formula	space group	system	theory	remark	result
OH-terminated amorphous SiO2 (4.1 OH nm⁻²)	-	bis(ethylcyclopentadienyl)ruthenium adsorbed on a full inhibitor layer of trimethoxy(phenyl)silane (bound by SiPh(OMe)3 + H* → SiC8H11O2* + CH4O; 2.1 per nm²), 1.45 nm² cell, gas at 10 Pa	transition-state theory on optB88-vdW//r²SCAN+rVV10	not checked against measurements; one patch of a glass that a learned potential made; the slab has a lower form; with estimated vibrations	log10 of the fractional coverage of physisorbed or chemisorbed intact molecules in equilibrium with the gas at 250 °C, not counting reactions -5.9
aqueous oxidation of the Si-Si bond of SiF-Si under the dimer of a nine-atom cage cut from Si(100) and capped with H (a cluster model of silicon) by H2O2	-	3 further explicit waters, etchant at 1 mol/L, multistep oxidation	LC-ωPBE-D3(BJ)/SMD//B3LYP-D4	this method missed its lab check	maximum Gibbs energy rise from the reactants or any minimum to a later transition state at 25 °C 103.1 kJ/mol; log10 k (Eyring, per bond, k in s⁻¹, 25 °C, 1 M etchant) -5.3
Mo–N bond cleavage in adsorbed MoN on Mo(110), leaving Mo* and N*	-	-	optB88-vdW//rev-vdW-DF2	the same calculation in rev-vdW-DF2 missed its lab check	energy barrier for the surface reaction from the adsorbed initial state 0.49 eV
a-InGaZnO (In:Ga:Zn = 2:3:1)	-	Zn atom (bonded to 4 O; 3.48 Å from the defect) at an O vacancy (charge +2; the missing O was bonded to 1 In, 1 Ga and 1 Zn; nearest metals In at 2.8 Å, Zn at 2.9 Å, Ga at 3.1 Å, In at 3.3 Å and Ga at 3.5 Å)	HSE06 on r²SCAN geometries	such values missed their lab check; a learned potential made the glass; includes a lasting rearrangement of the glass	nuclear quadrupole coupling constant C_Q of ⁶⁷Zn 21.0 MHz
(11-20)-plane 180° domain wall of wz-ZnO	-	the armchair inversion boundary, at -3% biaxial strain across the polar axis	r²SCAN+rVV10	-	⟨d(Zn)⟩ in the domain interior 1.948 Å; d_mean(Zn) at the domain wall 1.944 Å; d_mean(Zn) at the domain-wall-motion transition state 1.940 Å
the reaction Ru(dmbd)(CO)3* → Ru(CO)3* + dmbd* on Ru(10-11)	-	dmbd: 2,3-dimethylbutadiene	optB88-vdW//rev-vdW-DF2	the same calculation in rev-vdW-DF2 missed its lab check; it probably has a faster way to split; only an estimate, as no saddle converged	energy barrier for the surface reaction from the adsorbed initial state 0.55 eV; Ea,app (from the gas-phase reactant) -3.62 eV
bare (001)-oriented monoclinic WO3 surface	-	ordered monolayer of the thiol C12H23F3S (R-SH → RS* + H*, R = 12,12,12-trifluorododecyl, H* on a surface anion)	rev-vdW-DF2	this kind of calculation missed its lab check; at one density or more, protons moved, so the layer isn't quite the equation's product	surface coverage giving the lowest energy per molecule, out of 1.84 and 3.69 3.69 molecules/nm²
electron-induced heterolytic cleavage SiHFBr2 → SiHFBr⁺ + Br⁻ in the gas phase	-	-	ωB97M-V//ωB97X-D3(BJ)	not checked against measurements	thermochemical threshold at 0 K 8.63 eV
loss of a C atom from CCO* to the Rh(211) surface, leaving CO* + C*	-	-	rev-vdW-DF2	this method missed its lab check	energy barrier for the surface reaction from the adsorbed initial state 0.45 eV
gas-phase reaction Sn(OMe)4 + HF → SnF(OMe)3 + MeOH	-	-	transition-state theory on ωB97M(2)//PBE0-D3(BJ)	not checked against measurements; the saddle lies below the separated products; the reactants first form a complex; the barrier from the reactants' complex may be much higher	base-10 logarithm of the per-molecule reaction rate in s⁻¹ at 200 °C and p(co-reactant) = 100 Pa 6.1; base-10 logarithm of the per-molecule reaction rate in s⁻¹ at 300 °C and p(co-reactant) = 100 Pa 5.5; base-10 logarithm of the per-molecule reaction rate in s⁻¹ at 400 °C and p(co-reactant) = 100 Pa 5.1
isolated neutral H–Y atom pair	-	lowest electronic state found, relative to the separate atoms	scalar-relativistic Hartree-Fock	not checked against measurements	two-body interaction energy at 1.2 Å separation 3.576 eV; two-body interaction energy at 1.3 Å separation 1.632 eV; two-body interaction energy at 1.4 Å separation 0.249 eV; two-body interaction energy at 1.5 Å separation -0.718 eV
Si–N bond-breaking reaction between H3PO4 and Si(NHSiH3)2F-NHSiH3 (silicon nitride in the cluster approximation) under aqueous conditions	-	3 further explicit waters, etchant at 1 mol/L, an alternative to the lowest path found, associative path	LC-ωPBE-D3(BJ)/SMD//B3LYP-D4	this method missed its lab check; ωB97M-V's Si-N barriers are far below those from measured etch rates	maximum Gibbs energy rise from the reactants or any minimum to a later transition state at 25 °C 48.0 kJ/mol
amorphous In-Ga-O with In:Ga = 2:1	-	O atom (bonded to 1 In and 2 Ga; to 1 In and 3 Ga without the defect; 3.83 Å from the defect) at interstitial H (charge -1; as H on metal; nearest metals In at 1.9 Å, Ga at 2.4 Å, In at 2.6 Å, Ga at 2.9 Å and In at 3.0 Å)	r²SCAN	not checked against measurements; a learned potential made the glass; usually not the lowest form at this charge; without the cell's charged background, about 0.2 eV higher per unit of positive charge; with the core hole its sign may differ	initial-state O 1s core-level shift (CLS) from the mean O binding energy in the defect-free film -0.31 eV; O 1s binding energy shift without final-state effects, relative to the same atom in the absence of the defect -0.17 eV
InGaZnO4 in the amorphous state	-	O atom (bonded to 2 In and 1 Ga; 2.77 Å from the defect) at interstitial H (charge -1; as H on metal; nearest metals Ga at 1.6 Å, Zn at 2.0 Å, Ga at 2.8 Å, In at 3.0 Å and Ga at 3.3 Å)	r²SCAN	not checked against measurements; a learned potential made the glass; usually not the lowest form at this charge; includes a lasting rearrangement of the glass; without the cell's charged background, about 0.2 eV higher per unit of positive charge; with the core hole its sign may differ	initial-state O 1s core-level shift (CLS) from the mean O binding energy in the defect-free film 0.10 eV; O 1s binding energy shift without final-state effects, relative to the same atom in the absence of the defect 0.27 eV
hexagonal lanthana	P-3m1, trigonal	vacancy-H pair (V_O–H_i), in its lowest form at each charge	DD-r²SCAN	not checked against measurements	relaxation volume ΔV_rel of the -3 charge state, Fermi energy at the valence band edge 11.6 Å³; relaxation volume (charge state -3, electron reservoir at the CBM) 10.1 Å³
gas-phase ion-pair formation e⁻ + GeMe(OH) → GeMe⁺ + OH⁻ + e⁻	-	-	ωB97M-V//ωB97X-D3(BJ)	not checked against measurements	thermochemical threshold at 0 K 9.57 eV
OH-terminated amorphous Al2O3 (7.2 OH nm⁻²)	-	MoCl5 adsorbed on a full inhibitor layer of ethanol (bound by EtOH + OH* → C2H5O* + H2O; 5.4 per nm²), less one molecule per cell,, 1.11 nm² cell	transition-state theory on optB88-vdW//r²SCAN+rVV10	not checked against measurements; one patch of a glass that a learned potential made; the slab has a lower form; with estimated vibrations	Ea(molecular desorption, 400 °C) in the Arrhenius rate law 1.00 eV; log10[k_des,mol (s⁻¹)] at 250 °C 9.8; log10[k_des,mol (s⁻¹)] at 400 °C 12.0
magnesia	-	Gd substitutional on Mg, charge +1	GGA-PBEsol	-	diagonal element of the isotropic on-site force-constant matrix of Gd 23.0 eV/Å²
amorphous Si3N4 with surface densities of 4.3 NH2 and 4.3 NH per nm²	-	tricarbonyl(trimethylenemethane)ruthenium adsorbed on a full inhibitor layer of hexafluoroacetylacetone (enol) (bound by Hhfac + NH2* → C5HO2F6* + NH3; 1.7 per nm²), less one molecule per cell,, 1.16 nm² cell	transition-state theory on r²SCAN+rVV10	not checked against measurements; one patch of a glass that a learned potential made; the slab has a lower form; with estimated vibrations	Ea(molecular desorption, 250 °C) in the Arrhenius rate law 0.66 eV; log10 of the frequency factor for molecular desorption in s⁻¹ at 250 °C 17.6; log10[k_des,mol (s⁻¹)] at 150 °C 9.6; log10[k_des,mol (s⁻¹)] at 250 °C 11.2; log10[k_des,mol (s⁻¹)] at 350 °C 12.2
atomic Cu adsorbed on Al-terminated θ-CuAl2(001) precovered with 6.8 CH3 per nm²	-	1.46 nm² cell	r²SCAN+rVV10//rev-vdW-DF2	the same calculation in rev-vdW-DF2 missed its lab check on clean surfaces; the surface itself rearranges; the layer rearranges into a higher form than its reference, and a lower one may exist; an adsorbed atom has sunk below the surface	formation energy with respect to Cu(s) -0.10 eV; change in adsorption energy relative to the clean surface (positive = weaker binding) -0.50 eV
interstitial H near the SiO2/Si(110) interface	-	7.7 Å into the Si from interface 1, bonded to 2 Si at charge +1, bonded to 1 Si at charge -1	HISS	one site in one model; a metastable level in HSE06; the same calculation in HSE06 missed its lab check	Et − Ev (+1/0), Si 1.23 eV; Et − Ev (0/-1), Si 0.90 eV
cluster of 3 Au atoms on the clean W termination of WC(0001)	-	lowest heaped or upright form	r²SCAN+rVV10	-	shortest intracluster Au–Au distance 2.64 Å; shortest distance to a surface W atom 2.70 Å; cluster net charge from Bader analysis -1.15 e; total Hirshfeld spin moment of the cluster 0.0 μ_B; cluster adhesion energy referenced to the unrelaxed gas-phase cluster in its supported shape (positive means bound) 7.57 eV
RP-phase Sr3Ti2O7	-	stress-free, space group I4/mmm, the ideal Ruddlesden-Popper cell's axes a ≤ b	r²SCAN+rVV10	not checked against measurements; from finite fields, so perhaps 2-3% low	optical dielectric constant along the a axis 4.96; optical dielectric constant along the b axis 4.96; cc component of the high-frequency dielectric tensor ε∞ 4.79
sulfur at the Σ5 (210)[001] symmetric tilt grain boundary in fcc silver	-	one solute atom per 0.75 nm²	RPBE	only its sign in r2SCAN was checked against measurements	Rice-Wang change in work of separation per solute atom, solute left in its as-cleaved position (negative if embrittling) -0.52 eV
a-InGaZnO (In:Ga:Zn = 3:1:2)	-	Zn atom (bonded to 4 O; 3.30 Å from the defect) at an O vacancy holding two H (charge 0; as two H on metals; the missing O was bonded to 2 In and 1 Ga; nearest metals Ga at 1.8 Å, In at 2.1 Å, In at 2.4 Å, Ga at 3.4 Å and Zn at 3.5 Å)	r²SCAN	such values missed their lab check; a learned potential made the glass	nuclear quadrupole coupling constant C_Q of ⁶⁷Zn 12.9 MHz; EFG asymmetry parameter η 0.76
gas-phase dissociative ionization e⁻ + Ge(OMe)2 → Ge(OMe)⁺ + OCH3 + 2 e⁻	-	-	PBE0-D3(BJ)//ωB97X-D3(BJ)	not checked against measurements	thermochemical threshold at 0 K 10.30 eV
clean Si(001)-(2×1) surface	-	band of the symmetric Ge-H stretch of GeH2 bonded to Ge and Si (one mode per cell) at the reacting site after the step Ge2H6(g) → Ge2H5* + H* (at neighbouring atoms of two dimers in one row (bare Si and bare Si)), 2.4 nm² cell	GGA-PBEsol	the product may have lower forms	average length of the stretching bonds 1.536 Å
clean (100) surface of TiN	-	reaction [C4H7O]* + Ru(tmm)(CO)3 → [C4H7O]Ru(tmm)(CO)2* + CO (Ru(tmm)(CO)3 = tricarbonyl(trimethylenemethane)ruthenium) at a full inhibitor layer of butanal (bound by butanal → C4H7O* + ½ H2; 5.6 per nm²), less one molecule per cell,, 1.78 nm² cell, gas at 10 Pa	transition-state theory on r²SCAN+rVV10	not checked against measurements; from a constrained structure, not a true saddle; with estimated vibrations	log10 of net reaction events per site per second at 150 °C, disregarding competing reactions -23.4; log10 of net reaction events per site per second at 250 °C, disregarding competing reactions -19.4; log10 of net reaction events per site per second at 350 °C, disregarding competing reactions -16.6
beryllium	P6_3/mmc, hexagonal	cleavage on the (11-20) plane	r²SCAN	this method missed its lab check; leaves out plastic flow and lattice trapping	Griffith fracture toughness K_Ic (min. over crack front orientations) 1.19 MPa m^0.5; Griffith fracture toughness K_Ic (max. over crack front orientations) 1.22 MPa m^0.5
clean Si(001)-(2×1) with its surface layer replaced by As	-	reaction Bi (adatom) + As (top layer) → Bi (top layer) + As (adatom) (an adatom's exchange into the top layer), 2.36 nm² cell	r²SCAN+rVV10	not checked against measurements	reaction energy, E(products) − E(reactants) 0.77 eV; reaction energy to the product, at the best site found 0.62 eV
adsorbed HCOOH on a bare monoclinic ZrO2 (-111) surface	-	coverage 0.75 per nm², intact	RPBE-D3//r²SCAN+rVV10	at best metastable, as a reacted form is lower in r2SCAN+rVV10	adsorbate binding energy Eb (more negative = stronger binding) -0.85 eV
a-InGaZnO (In:Ga:Zn = 4:1:1)	-	O atom (neighbours In at 2.06 Å (which has 5 O), In at 2.10 Å (5 O), In at 2.13 Å (5 O); 2.61 Å from the defect) at an O vacancy (charge 0; the missing O was bonded to 2 In and 2 Ga; nearest metals Ga at 1.5 Å, Ga at 1.7 Å, In at 2.3 Å, In at 2.4 Å and Ga at 3.4 Å), 1 eV broadening, energy scale calibrated to ZnO's measured peak	LAK with a full core hole on r²SCAN geometries	such values missed their lab check; a learned potential made the glass; the structure isn't a minimum in HSE06	leading-edge position of the O K-edge XAS at σ_abs = 0.25 Mb 531.09 eV; O K-edge XAS centroid (528–548 eV) 538.17 eV; E_peak (O K-edge XAS, peak 1 of 3) 533.3 eV; photon energy of O K-edge absorption peak 2 of 3 538.2 eV; O K-edge absorption peak energy (3rd of 3 peaks) 541.0 eV